First-principles data

When rutile SnO2 in #136 (biaxially strained by -0.8% in the (001) plane) is calculated with DFT (r2SCAN), the electron effective mass m* is 0.22 m0. In experiments on unstrained SnO2 (P42/mnm), the electron mass is 0.3 m_e (density-of-states).
We ran DFT (PBEsol) on InB3N4 in #215 (+1.5% biaxial strain parallel to (001), zero out-of-plane strain) and found that its electron effective mass m* is 0.95 m0.
When marcasite-type FeP2 is calculated with DFT (r2SCAN), the electron effective mass m* is 1.29 m0.
When lanthanum yttrium oxide (LaYO3) in #156 (under 1.5 GPa pressure) is calculated with DFT (PBEsol), the electron effective mass m* is 0.97 m0.
We ran LAK on magnesium zinc oxide (MgZnO2) in #160 and found that its electron effective mass m* is 0.29 m0.
We ran GLLB-SC on B1 CaS (biaxially strained by +1.5% in the (001) plane) (remark: doubtful) and found that its electron effective mass m* is 0.45 m0.
When cubic BAs (under 10 GPa pressure) is calculated with revPBE, the electron effective mass m* is 0.29 m0.
We ran DFT (LDA) on indium chloride (InCl) in #63 and found that its electron effective mass m* is 0.21 m0.
When scandium indium nitride (ScInN2) in #129 (2:2 superlattice) is calculated with DFT (LDA) (remark: doubtful: the gap is so narrow that the bands may be inverted), the electron effective mass m* is 0.28 m0.
When Al3PAs2 in #156 is calculated with TPSS, the electron effective mass m* is 0.32 m0.
We ran optB88-vdW on BN in #187 (biaxially strained by -1.5% in the (0001) plane) and found that its electron effective mass m* is 0.79 m0.
When SnSiO4 in #82 is calculated with DFT (PBEsol), the electron effective mass m* is 0.60 m0.